When trigonal K1 Na1 O3 Si1 in P31m, no. 157 is calculated with r²SCAN, the enthalpy of formation is -2.43 eV atom⁻¹.
We ran r²SCAN on tetragonal As1 Fe2 O5 in I4₁/amd, no. 141 and found that its enthalpy of formation is -1.48 eV atom⁻¹.
When tetragonal Ge2 Np1 Pd2 in P4/nmm, no. 129 is calculated with PBEsol, the enthalpy of formation is -0.38 eV atom⁻¹.
We ran rev-vdW-DF2 on tetragonal BiOCl in P4/nmm, no. 129 and found that its enthalpy of formation is -1.43 eV atom⁻¹. In experiments on it, the formation enthalpy is -369 kJ/mol (tetragonal).
When monoclinic Co1 O3 Tc1 in C2/c, no. 15 is calculated with r²SCAN, the enthalpy of formation is -1.41 eV atom⁻¹.
When cubic Al1 O4 V1 in F-43m, no. 216 is calculated with r²SCAN, the enthalpy of formation is -2.82 eV atom⁻¹.
When GdIr2Si2 in P4/nmm is calculated with r²SCAN, the enthalpy of formation is -1.12 eV atom⁻¹.
We ran HSE06 on orthorhombic Al1 B1 N2 in Pna2₁, no. 33 and found that its enthalpy of formation is -1.20 eV atom⁻¹.